{"compound": "InPdHf2", "space_group": "#123", "method": "r²SCAN", "calculated density [g/cc]": 12.26, "mean nearest-neighbour distance [Å]": 2.929, "cell length a [Å]": 3.089, "unit-cell parameter c [Å]": 8.203, "average nearest-neighbor distance at the 12-coordinate Pd site [Å]": 2.947}
{"compound": "Hg3BeS4", "space_group": "#121", "method": "HSE", "calculated density [g/cc]": 6.871, "mean nearest-neighbour distance [Å]": 2.289, "cell length a [Å]": 5.651, "unit-cell parameter c [Å]": 11.19, "average distance from the S site to the atoms in its nearest-neighbour shell [Å]": 2.128}
{"compound": "LiPd7", "space_group": "#225", "method": "r²SCAN", "calculated density [g/cc]": 10.71, "mean nearest-neighbour distance [Å]": 2.742, "cell length a [Å]": 7.755, "average nearest-neighbor distance at the 12-coordinate Li site [Å]": 2.742}
{"compound": "ordered MoSi0.5Ge0.5", "space_group": "#65", "method": "r²SCAN", "calculated density [g/cc]": 8.159, "mean nearest-neighbour distance [Å]": 2.526, "cell length a [Å]": 3.307, "cell parameter along the b axis [Å]": 4.630, "unit-cell parameter c [Å]": 7.779, "average nearest-neighbor distance at the 12-coordinate Mo site [Å]": 2.807}
{"compound": "NbTa2B4", "space_group": "#71", "method": "r²SCAN", "calculated density [g/cc]": 11.41, "mean nearest-neighbour distance [Å]": 2.068, "cell length a [Å]": 3.137, "cell parameter along the b axis [Å]": 3.296, "unit-cell parameter c [Å]": 14.02, "average nearest-neighbor distance at the 12-coordinate Nb site [Å]": 2.465}
{"compound": "Ti3NbSi2Ge2", "space_group": "#6", "method": "r²SCAN", "calculated density [g/cc]": 5.862, "mean nearest-neighbour distance [Å]": 2.514, "cell length a [Å]": 5.070, "cell parameter along the b axis [Å]": 3.652, "unit-cell parameter c [Å]": 7.158, "lattice angle β of the conventional cell [degrees]": 110.6}
{"compound": "PSCl", "space_group": "#156", "method": "rev-vdW-DF2", "calculated density [g/cc]": 2.680, "mean nearest-neighbour distance [Å]": 2.454, "cell length a [Å]": 3.469, "unit-cell parameter c [Å]": 5.857, "average nearest-neighbor distance at the 6-coordinate P site [Å]": 2.492}
{"compound": "CuPt-ordered GaAs0.5P0.5", "space_group": "#160", "method": "r²SCAN", "calculated density [g/cc]": 4.745, "mean nearest-neighbour distance [Å]": 2.384, "cell length a [Å]": 3.930, "unit-cell parameter c [Å]": 19.26, "average nearest-neighbor distance at the 4-coordinate P site [Å]": 2.384}
{"compound": "OsSi4Sb4", "space_group": "#1", "method": "r²SCAN", "calculated density [g/cc]": 6.333, "mean nearest-neighbour distance [Å]": 2.468, "cell length a [Å]": 5.510, "cell parameter along the b axis [Å]": 6.268, "unit-cell parameter c [Å]": 6.848, "average nearest-neighbor distance at the 4-coordinate Sb site [Å]": 2.641}
{"compound": "ordered Fe2Ga2Si0.5Ge0.5", "space_group": "#12", "method": "r²SCAN", "remark": "not the ground state", "calculated density [g/cc]": 6.990, "mean nearest-neighbour distance [Å]": 2.409, "cell length a [Å]": 12.17, "cell parameter along the b axis [Å]": 4.091, "unit-cell parameter c [Å]": 7.054, "lattice angle β of the conventional cell [degrees]": 125.3}
{"compound": "Y4Co4Si3Ge", "space_group": "I4mm", "method": "r²SCAN", "calculated density [g/cc]": 5.868, "mean nearest-neighbour distance [Å]": 2.515, "cell length a [Å]": 5.530, "unit-cell parameter c [Å]": 13.85, "average distance from Si to its 4 nearest neighbors [Å]": 2.319, "average distance from Ge to its 4 nearest neighbors [Å]": 2.404}
{"compound": "MoZr2", "space_group": "#69", "method": "GGA-PBEsol", "calculated density [g/cc]": 7.930, "mean nearest-neighbour distance [Å]": 2.833, "cell length a [Å]": 4.728, "cell parameter along the b axis [Å]": 4.749, "unit-cell parameter c [Å]": 10.38, "average nearest-neighbor distance at the 8-coordinate Mo site [Å]": 2.838}